Simulation summary

compound & symmetry & method & lowest optical phonon frequency at Γ (imaginary shown as negative) [1/cm] \\
\hline
tetragonal RuCoNiCu & I$\bar{4}$m2 & SevenNet-0 (machine-learned potential) & 141.0 \\